DFT results

Rb$_2$PbCd$_2$S$_4$ in C2/m, No. 12 | PBEsol | hole mass (harmonic mean over directions) 1.169 m_e | shear modulus (Hill average) 14.89 GPa | Young's modulus (Hill average) 38.00 GPa | Poisson's ratio (Hill average) 0.276 | longitudinal speed of sound in a polycrystal 3.137 km/s